r2SCAN predicts that the (001) surface of CeSbTe (P4/nmm) (9.0 Å film) has a calculated energy gap of 0.00 eV. HSE06 gives Cl6CrNaTl2 (P-3m1, #164) a calculated energy gap of 3.98 eV. r2SCAN predicts that Ag2GeSeTe2 (Cmc21, #36) has a calculated energy gap of 0.15 eV. HSE06+D3(BJ) gives a nanosheet of Hf3S2SeTe3 (Cm, #8) (1L nanosheet) a calculated energy gap of 0.36 eV.